First-principles data

[DFT-PBEsol] ordered In₁.₂₅Al₀.₇₅NAs (R3m, No. 160), on the lattice of Ga5Al3N4As4: calculated E_g = 0.00 eV